DFT results

Calculations on monoclinic ordered Al0.875Ga0.125P0.375As0.5Sb0.125 (Pm) with GW (G0W0 from r2SCAN) yield a calculated band gap E_g of 1.5 eV.
With LDA, we obtain for cubic GeO (P213) a highest Γ-point phonon frequency of the simulation cell of 457.4 cm^-1.
With MACE-MPA-0 (machine-learned potential), we obtain for BaFeRhP2 (I-4m2) a cell volume per atom of 19 Å³ per atom.
With PET-OMAD-S (machine-learned potential), we obtain for RbScO2 (P4/nmm) a lowest q = 0 optical phonon frequency ν_opt (minus sign if imaginary) of 76.73 cm^-1, a mean phonon thermal conductivity κ_ph at a temperature of 300 K of 5.028 W/m-K, a κ_L perpendicular to c at 300 K of 6.145 W/m-K, a c-axis lattice thermal conductivity at 300 K of 2.794 W/m-K and a direction-averaged lattice contribution to the thermal conductivity at 300 K with every element isotopically pure of 5.048 W/m-K.
Calculations on ZnScInSSe3 (P1) with GGA-PBEsol yield a cell volume per atom of 26 Å³ per atom.
Calculations on rhombohedral Lu2Y2GaN5 (R-3m) with AM05 (remark: doubtful: the gap is so narrow that the bands may be inverted) yield a conduction-band effective mass of 0.23 mₑ.
With GGA-PBEsol, we obtain for orthorhombic TiNbGaAl (Pmmm) a lowest q = 0 optical phonon frequency ν_opt (minus sign if imaginary) of 169.1 cm^-1.
With GGA-PBEsol, we obtain for tetragonal BeSiN2 (I-42d) a highest Γ-point phonon frequency of the simulation cell of 961.6 cm^-1.